Simulation summary

We ran DFT (r2SCAN) on a Ga atom (bonded to 4 O; to 5 O without the defect; 2.09 Å from the defect) at an O vacancy holding two H (charge +2; as one H on metal and a hydroxyl; the missing O was bonded to 1 In and 2 Ga; nearest metals Ga at 1.9 Å, Ga at 2.1 Å, In at 2.3 Å, Zn at 2.9 Å and Zn at 3.1 Å) in amorphous InGaZnO4 (remark: not checked against measurements; a learned potential made the glass; includes a lasting rearrangement of the glass; without the cell's charged background, about 0.2 eV higher per unit of positive charge; with the core hole its sign may differ) and found that its initial-state Ga 1s binding energy relative to the average for gallium in the defect-free film is 0.08 eV and its initial-state Ga 1s core-level shift (CLS) from the same atom's binding energy in the pristine structure is 0.51 eV.